Computed values

- monoclinic SiSeS (space group P2_1/c): DD-r2SCANH with spin-orbit coupling Eg^dir − Eg (DD-r2SCANH) 0.08 eV